Q: What does WC give for NiBi2 (P31m) (on the lattice of PtBi2) (remark: doubtful)?
A: The density of states within about 0.2 eV of the Fermi energy is 0.544 states/eV per atom.